{"formula": "ZrSnS2Te2", "sg": "P-3m1", "xc": "DFT-LDA", "remark": "doubtful: it includes the strain energy of another functional's geometry", "enthalpy of formation [eV/atom]": -0.67}
{"formula": "YGaO3", "sg": "#221", "xc": "WC", "cell volume per atom [Å³ per atom]": 11.2}
{"formula": "ordered Cd0.8Hg0.2Te0.4Se0.6", "sg": "#8", "case": "+3% biaxial strain in the (100) plane", "xc": "HSE06 hybrid DFT", "calculated bandgap [eV]": 0.36}
{"formula": "Cr3Rh13", "sg": "#38", "xc": "DFT (PBEsol)", "longest Rh–neighbour distance in the first coordination sphere [Å]": 2.751}
{"formula": "La2CrCu3P4", "sg": "#115", "xc": "TPSS", "remark": "doubtful: the run may have ended in a false, metastable or unconverged electronic or spin state", "magnetic moment [μB per atom]": 0.01}
{"formula": "AgAuIn2Te4", "sg": "#82", "xc": "DFT (PBEsol)", "cell volume per atom [Å³ per atom]": 32.8}
{"formula": "Ta5Cu3", "sg": "#123", "xc": "PET-OMAD-S (machine-learned potential)", "remark": "without LO-TO splitting", "highest-frequency Γ mode without LO–TO splitting [cm⁻¹]": 215}
{"formula": "TiW", "sg": "#65", "xc": "DFT (PBEsol)", "cell volume per atom [Å³ per atom]": 15.6}